Computed values

[LDA] magnesium scandium tin oxide MgSc2SnO6 (R3): conduction-band effective mass = 0.56 m_e
[LAK] CrRbTeO6 (P312), at 5 GPa: conduction-band effective mass = 3.71 m_e
[r²SCAN] SiO2 (P6322), -2.4% [0001] uniaxial strain, lateral dimensions fixed: conduction-band effective mass = 0.57 m_e; vs measured: SiO2 (amorphous): electron mass = 0.5 m_e (film, tunnelling effective mass, thermally grown thin oxide, Fowler-Nordheim tunnelling)
[rev-vdW-DF2] Li2GeBr4 (I4/mmm): conduction-band effective mass = 0.19 m_e
[LDA] C50H48N6S2 (P-1): conduction-band effective mass = 2.13 m_e
[AM05] Pb3S2Te (C2/c) (remark: doubtful): conduction-band effective mass = 0.14 m_e
[mBEEF] RhBa3C3N3 (P63/m), +1.6% strain applied along the [11-20] axis: conduction-band effective mass = 0.74 m_e
[AM05] mercury platinum fluoride HgPtF6 (R-3): conduction-band effective mass = 2.02 m_e